Simulation summary

crystal, symmetry, system, functional, remark, result
CsCrI3, No. 60, "Te_I (site 1 of 2), 1-in-24 replacement", r2SCAN meta-GGA, -, total spin moment ms of the cell 31 μB; maximum site-projected spin moment 3.805 μB
stannite-type Cu2ZnSnSe4, -, "Ir_Cu, 1-in-8 replacement", r2SCAN meta-GGA, "doubtful: the moment doesn't fit the electron count, so bands are partly filled on this k-mesh", total spin moment ms of the cell 0.963 μB; maximum site-projected spin moment 0.475 μB
SiO2, No. 72, "Fe_Si (site 2 of 2), 1-in-12 replacement", DFT (PBEsol), -, total spin moment ms of the cell 4 μB; maximum site-projected spin moment 2.911 μB
Ge3Si3N8, No. 143, "neutral V_Ge (site 1 of 2), 28-atom simulation cell", r2SCAN meta-GGA, -, total spin moment ms of the cell 4 μB
In2Al5As7, No. 160, "Zn_In (site 1 of 2), 1-in-6 replacement", DFT-LDA, doubtful, total spin moment ms of the cell 0.000 μB; maximum site-projected spin moment 0.000 μB
Mg3BN3, P4/mmm, "Be substituting for B, 1 in 8", DFT (PBEsol), -, total spin moment ms of the cell 1 μB; maximum site-projected spin moment 0.115 μB
FrRb3Te2, P-4m2, "neutral Rb vacancy (site 3 of 3), 24-atom cell", DFT-LDA, "doubtful: the moment doesn't fit the electron count, so bands are partly filled on this k-mesh", total spin moment ms of the cell 0.826 μB; maximum site-projected spin moment 0.076 μB
Ga4Al3P7, No. 119, "Si_P (site 3 of 4), 14.3% Si-doped", DFT (PBEsol), doubtful, total spin moment ms of the cell 0.144 μB; maximum site-projected spin moment 0.053 μB
Sr2AlNbO6, Fm-3m, "Cr substituting for Al, 1 in 4", DFT (PBEsol), -, total spin moment ms of the cell 3 μB; maximum site-projected spin moment 2.272 μB
Cd3O2S, No. 9, "As_S, 1-in-6 replacement", r2SCAN+D3(BJ)-ATM, -, total spin moment ms of the cell 1 μB; maximum site-projected spin moment 0.383 μB
Ba3SiO5, No. 140, "Nb_Si, 1-in-4 replacement", DFT (PBEsol), -, total spin moment ms of the cell 1 μB; maximum site-projected spin moment 0.165 μB
BaCaO2, Pnma, "Y substituting for Ba, 1 in 8", BLYP, "doubtful: the moment doesn't fit the electron count, so bands are partly filled on this k-mesh", total spin moment ms of the cell 0.778 μB; maximum site-projected spin moment 0.138 μB